DFT results

Formula; System; Method; Shortest bond length of Y at its most favourable position at the domain wall [Å]; Bader atomic charge of Y in the minimum-energy configuration at the domain wall [e]; Shortest yttrium bond in the energetically preferred domain [Å]; QTAIM (Bader) net charge of Y in its favored domain [e]
paired Y_Zr and V_O at the 180° DW on (010) in o-ZrO2 (Pca2_1); tetragonal mode unflipped at the wall, zero polar-layer shift, total defect charge +1, sites (0, 0, 0) and (-0.25, -0.25, 0.25) of the nonpolar prototype cell, 3-fold O site, areal pair density 1/(54 Å²); r2SCAN+rVV10; 2.19; 2.24; 2.18; 2.22